Simulation summary

Ti2V6C4AsP3 (Cm); GGA-PBEsol; formation energy -0.9 eV/atom
NbMoSi2C4 (P3m1), Sb(Si) defect (site 1 of 2), substituted fraction x = 1/8; r²SCAN; density of states within about 0.4 eV of the Fermi level 0.455 states/eV per atom
aluminum oxide chloride, neutral Va(Al) defect in a sheet, simulation box of 24 atoms; HLE17 (remark: doubtful); work function 9.4 eV
half-Heusler HfPtPb, (1 1 0) facet, slab thickness = 9.1 Å; r²SCAN+SOC; work function 4.2 eV
Y4PtIn3 (P4/mmm), Pd(Pt) defect, substituted fraction x = 1/4; r²SCAN; density of states within about 0.4 eV of the Fermi level 0.569 states/eV per atom
Ta4NbCN4 (P3m1), Sb substituting for Nb, 1 in 4; LAK (remark: doubtful: it includes the strain energy of another functional's geometry); substitution energy 5.3 eV
Sr4PtPd5P6 (Immm), neutral P(i) defect, 32-atom supercell, elemental reference states; r²SCAN+SOC (remark: doubtful: it includes the strain energy of another functional's geometry); formation energy 2.6 eV
BeAg2SnS4 (I-42m), (100) surface, 10.5 Å film; r²SCAN+SOC (remark: doubtful: it includes the strain energy of another functional's geometry); surface energy 0.8 J/m2
platinum monoboride (R-3m), Ni(Pt) defect, substituted fraction x = 1/14; r²SCAN; lattice constant a 3.051 Å; lattice constant c 16.99 Å; mean distance from the doped site to its 4 nearest neighbours 2.015 Å; change in volume per atom -1.831 %
MgCu2SiS4 (Pmn21), Ga substituting for Mg, 1 in 4; GGA-PBEsol; net spin moment of the cell 0.926 μB; largest spin moment on one atom 0.207 μB
Mg3Se2Te (Cc), (0 1 0) facet, slab thickness = 6.5 Å; HSE; calculated band gap 3.3 eV
TiCo2P2 (P-3m1), (11-20) facet, slab thickness = 3.6 Å; r²SCAN; mean distance to the nearest neighbour 2.280 Å; distance between the film's outermost nuclei 2.269 Å; shortest distance between two atoms 2.241 Å
TiHf2TaSe8 (C2/m), P(Se) defect (next to 1 Hf and 2 Ta), substituted fraction x = 1/24; HSE06+D3(BJ) (remark: doubtful: it includes the strain energy of another functional's geometry); substitution energy 1.0 eV
V5WRu4 (P4/mmm), (110) surface, 8.5 Å film; r²SCAN+SOC; density of states within about 0.2 eV of the Fermi level 0.926 states/eV per atom
LaRh2CoGa4 (R-3m), (11-20) surface, 10.4 Å film; WC (remark: doubtful: it includes the strain energy of another functional's geometry); surface energy 1.5 J/m2
ordered Zr0.5Ti0.5TaSnTe6 (P1); rev-vdW-DF2 (remark: doubtful: it includes the strain energy of another functional's geometry); energy of mixing from ZrTaSnTe6 and TiTaSnTe6 in the Cm structure 2.107 meV/atom